Calculated properties

Q: What does HSE06 give for MgSiAsP (P1) (P1 ordering, 58% unlike pairs)?
A: The density ρ is 2.991 g/cc, the average nearest-neighbor distance is 2.350 Å, the lattice parameter a is 6.607 Å, the b is 6.656 Å and the c is 8.219 Å.

Task: estimate the r2SCAN result for InGa5AsBi5 (P3m1).
Answer: density ρ 6.978 g/cc, average nearest-neighbor distance 2.691 Å, lattice parameter a 4.462 Å, c 21.85 Å and average nearest-neighbor distance at the 4-coordinate Bi site 2.750 Å

Q: What does r2SCAN give for Ga7As6Sb (R3m)?
A: The density ρ is 5.317 g/cc, the average nearest-neighbor distance is 2.464 Å, the lattice parameter a is 4.058 Å, the c is 69.60 Å and the average nearest-neighbor distance at the 4-coordinate As site is 2.470 Å.

Task: estimate the r2SCAN result for Ag3Mn (P4/nmm).
Answer: density ρ 9.350 g/cc, average nearest-neighbor distance 2.838 Å, lattice parameter a 2.903 Å, c 15.96 Å and average nearest-neighbor distance at the 12-coordinate Mn site 2.819 Å

Task: estimate the r2SCAN result for ReNi4Pd2Zn (P-4m2).
Answer: density ρ 11.71 g/cc, average nearest-neighbor distance 2.564 Å, lattice parameter a 3.651 Å, c 7.438 Å and average nearest-neighbor distance at the 12-coordinate Re site 2.582 Å

Q: What does r2SCAN give for CuAg3Se2 (R-3m)?
A: The density ρ is 5.415 g/cc, the average nearest-neighbor distance is 2.342 Å, the lattice parameter a is 8.251 Å, the c is 8.504 Å and the shortest Ag nearest-neighbor distance is 2.459 Å.
In the lab, Ag1.5Cu0.5Se (alloy, fcc, Fm-3m) shows a density of 7.95 g/cm³ (523 K, X-ray diffraction).

Q: What does r2SCAN give for Sn4AgAu (Imma)?
A: The density ρ is 8.507 g/cc, the average nearest-neighbor distance is 2.872 Å, the lattice parameter a is 8.997 Å, the b is 13.39 Å and the c is 10.10 Å.

Q: What does PBEsol give for CdZn3O4 (P-4m2)?
A: The density ρ is 6.072 g/cc, the average nearest-neighbor distance is 2.000 Å, the lattice parameter a is 3.284 Å, the c is 9.447 Å and the average nearest-neighbor distance at the 4-coordinate O site is 2.026 Å.

Task: estimate the r2SCAN result for RuNi3Nb8 (C2/m).
Answer: density ρ 8.963 g/cc, average nearest-neighbor distance 2.615 Å, lattice parameter a 8.471 Å, b 7.277 Å, c 6.496 Å and conventional unit cell angle β 109.2 degrees

Task: estimate the PBEsol result for LiNiLa2Ge4 (Amm2).
Answer: density ρ 6.805 g/cc, average nearest-neighbor distance 2.578 Å, lattice parameter a 4.194 Å, b 4.275 Å, c 17.26 Å and average nearest-neighbor distance at the 5-coordinate Li site 2.493 Å

Q: What does r2SCAN give for Al2SbAs (R-3m)?
A: The density ρ is 3.860 g/cc, the average nearest-neighbor distance is 2.580 Å, the lattice parameter a is 4.212 Å, the c is 42.11 Å and the average nearest-neighbor distance at the 4-coordinate Sb site is 2.634 Å.

Task: estimate the r2SCAN result for Cs3K3Sb2 (R-3m).
Answer: density ρ 2.720 g/cc, average nearest-neighbor distance 3.657 Å, lattice parameter a 7.370 Å, c 29.58 Å and average nearest-neighbor distance at the 4-coordinate Sb site 3.521 Å

Task: estimate the r2SCAN result for V2NbGe (Ama2).
Answer: density ρ 7.605 g/cc, average nearest-neighbor distance 2.483 Å, lattice parameter a 4.917 Å, b 6.844 Å, c 6.940 Å and average nearest-neighbor distance at the 12-coordinate Ge site 2.733 Å

Q: What does r2SCAN give for Cd3HgSe2Te2 (P3m1)?
A: The density ρ is 6.149 g/cc, the average nearest-neighbor distance is 2.723 Å, the lattice parameter a is 4.498 Å, the c is 14.66 Å and the average nearest-neighbor distance at the 4-coordinate Hg site is 2.813 Å.

Q: What does r2SCAN give for In12AuPtSr2 (I4/mmm)?
A: The density ρ is 7.654 g/cc, the average nearest-neighbor distance is 2.898 Å, the lattice parameter a is 6.769 Å, the c is 18.42 Å and the d_avg (In site to first-shell neighbours) is 3.077 Å.

Task: estimate the r2SCAN+rVV10 result for W4SeTe7 (P3m1).
Answer: density ρ 9.397 g/cc, average nearest-neighbor distance 2.697 Å, lattice parameter a 3.513 Å and average nearest-neighbor distance at the 6-coordinate W site 2.703 Å

Q: What does HSE06 give for LiAlTiSe4 (I-4)?
A: The density ρ is 3.615 g/cc, the average nearest-neighbor distance is 2.416 Å, the lattice parameter a is 5.882 Å, the c is 10.56 Å and the average nearest-neighbor distance at the 4-coordinate Li site is 2.583 Å.

Task: estimate the PBEsol result for LaNaO2 (I41/amd).
Answer: density ρ 4.987 g/cc, average nearest-neighbor distance 2.417 Å, lattice parameter a 4.768 Å, c 11.36 Å and average nearest-neighbor distance at the 6-coordinate La site 2.425 Å
In the lab, it shows a = 4.8, c = 11.29 Å (α-LiFeO2 type).

Task: estimate the PBEsol result for InAgS2 (P3m1).
Answer: density ρ 4.937 g/cc, average nearest-neighbor distance 2.454 Å, lattice parameter a 4.090 Å, c 6.659 Å and average nearest-neighbor distance at the 4-coordinate S site 2.507 Å
As measured, InAgS2 (chalcopyrite, I-42d) has a density of 5 g/cm³ (low-temperature form).

Task: estimate the PBEsol result for Mg2BeSe2Te (P3m1).
Answer: density ρ 3.814 g/cc, average nearest-neighbor distance 2.430 Å, lattice parameter a 4.114 Å, c 10.19 Å and average nearest-neighbor distance at the 4-coordinate Mg site 2.579 Å

Task: estimate the r2SCAN result for CSi4 (Imm2).
Answer: density ρ 2.655 g/cc, average nearest-neighbor distance 2.051 Å, lattice parameter a 3.500 Å, b 17.63 Å, c 5.043 Å and average nearest-neighbor distance at the 4-coordinate C site 1.972 Å

Q: What does r2SCAN give for Mg3SiO (Imma)?
A: The density ρ is 2.668 g/cc, the average nearest-neighbor distance is 2.239 Å, the lattice parameter a is 5.899 Å, the b is 8.346 Å, the c is 5.915 Å and the average nearest-neighbor distance at the 2-coordinate Mg site is 2.090 Å.

Task: estimate the PBEsol result for ReNi2Pd2Cu3 (P4mm).
Answer: density ρ 11.90 g/cc, average nearest-neighbor distance 2.504 Å, lattice parameter a 3.780 Å, c 6.909 Å and average nearest-neighbor distance at the 12-coordinate Re site 2.602 Å

Task: estimate the r2SCAN result for CuAuPb2S2F2 (P-4m2).
Answer: density ρ 8.947 g/cc, average nearest-neighbor distance 2.550 Å, lattice parameter a 3.974 Å, c 9.130 Å and average nearest-neighbor distance at the 8-coordinate Au site 2.695 Å

Q: What does r2SCAN give for Al6Zr3HfSc2 (Imm2) (Imm2 ordering, 67% unlike pairs)?
A: The density ρ is 5.095 g/cc and the average nearest-neighbor distance is 2.975 Å.

Task: estimate the PBEsol result for CoNi3Ag2 (P3m1).
Answer: density ρ 9.912 g/cc, average nearest-neighbor distance 2.493 Å, lattice parameter a 2.622 Å, c 12.69 Å and average nearest-neighbor distance at the 12-coordinate Ag site 2.718 Å

Q: What does PBEsol give for Na2MnSnTe4 (P-4)?
A: The density ρ is 4.386 g/cc, the average nearest-neighbor distance is 2.781 Å, the lattice parameter a is 7.431 Å, the c is 10.01 Å and the average nearest-neighbor distance at the 4-coordinate Te site is 2.928 Å.

Task: estimate the r2SCAN result for Al5Pt4Ir (P4/mmm).
Answer: density ρ 12.93 g/cc, average nearest-neighbor distance 2.644 Å, lattice parameter a 2.933 Å, c 16.54 Å and average nearest-neighbor distance at the 8-coordinate Pt site 2.665 Å

Q: What does r2SCAN give for NbZr2VO8 (Cmm2)?
A: The density ρ is 5.252 g/cc, the average nearest-neighbor distance is 2.007 Å, the lattice parameter a is 6.723 Å, the b is 6.783 Å, the c is 6.300 Å and the average nearest-neighbor distance at the 6-coordinate Zr site is 2.100 Å.

Q: What does r2SCAN give for SiGe3 (I-42d)?
A: The density ρ is 4.634 g/cc, the average nearest-neighbor distance is 2.415 Å, the lattice parameter a is 5.607 Å, the c is 11.21 Å and the average nearest-neighbor distance at the 4-coordinate Si site is 2.402 Å.

Task: estimate the r2SCAN result for InLiO (Pmmm) (at 2.5 GPa).
Answer: density ρ 5.923 g/cc, average nearest-neighbor distance 2.130 Å and average nearest-neighbor distance at the 2-coordinate Li site 2.084 Å

Task: estimate the r2SCAN result for NiAu2 (Cmcm).
Answer: density ρ 16.45 g/cc, average nearest-neighbor distance 2.672 Å and lattice parameter a 3.712 Å